First-principles data

- monoclinic hafnia (No. 14), niobium substituting for hafnium complexed with silicon substituting for hafnium, charge -1, spin 1, about C1 symmetry, nucleus: Si with 5 O at 1.69 to 1.86 Å, part of the defect, 3.26 Å from the atom with the most spin: DD-PBE0 on HSE06 geometries site spin magnetisation (Voronoi-cell integration) 0.019 electrons